Computed values

crystal	system	method	remark	shortest bond from adsorbate S to surface Zn [Å]	shortest hydrogen bond (S-H···F, from the adsorbate's H to the acceptor) [Å]	largest change in S-H bond length on adsorption [Å]
H<sub>2</sub>S adsorbate on a fluorinated wz-ZnO(0001) slab with 5.6 bridging F per nm²	adsorbed as the whole molecule, 0.92 per square nanometre	r²SCAN+rVV10	the slab has an unscreened polarization field; at best metastable, as a reacted form is lower in r2SCAN+rVV10	2.46	2.10	0.014